First-principles data

Within r2SCAN molecular dynamics, the recoil ejection of AlBr from the surface of Br/Al(111) at a coverage of 1.2 atoms/nm² (single 2.963 eV recoil event, entire AlBr fragment knocked perpendicularly away from the surface, initially held by 6 Al–Al bonds with its Al atom 2.37 Å lower than the highest atom, lateral cell area 0.83 nm², 0 K) is found to have a perpendicular kinetic energy E⊥ of AlBr at 23.37 fs of 2.84 eV, a perpendicular kinetic energy E⊥ of AlBr at 46.72 fs of 2.45 eV, a perpendicular kinetic energy E⊥ of AlBr at 70.09 fs of 1.85 eV, a perpendicular kinetic energy E⊥ of AlBr at 101.26 fs of 1.11 eV, a perpendicular kinetic energy E⊥ of AlBr at 144.11 fs of 0.54 eV and a perpendicular kinetic energy E⊥ of AlBr at 202.55 fs of 0.30 eV.